First-principles data

Meep, on r²SCAN with the gap of HSE06 run on zinc indium gallium telluride (ZnInGaTe4) (I-4) finished: wire-grid extinction ratio at 193 nm = 20.6 dB, wire-grid transmittance at 193 nm = 31 %
AMSET without the carriers' screening of phonons (r²SCAN's bands fitted to HSE06's, with spin-orbit coupling) run on Ag2ZnSiTe4 (I-4), temperature: 600, bands: hse06, carriers: holes, doping: 19 finished: Seebeck coefficient with 10¹⁹ holes per cm³ at 600 K by AMSET = 346 μV/K, peak power factor with holes at 600 K by AMSET = 18.4 μW/(cm K²), peak power factor with holes at 600 K by AMSET along the best axis = 19.3 μW/(cm K²), ratio of the best axis's peak power factor with holes at 600 K by AMSET to the worst axis's at that doping = 1.2, peak figure of merit with holes at 600 K for an assumed lattice = 0.62
r²SCAN with independent particles and HSE06's gap, at long wavelengths run on copper neptunium selenide (CuNpSe2) (P2_1/c) finished: long-wave birefringence by independent particles = 0.163, long-wave refractive index by independent particles = 3.17
r²SCAN run on intermetallic Sc2CuGa8(100) surface (P4/mmm) finished: surface energy = 0.97 J/m2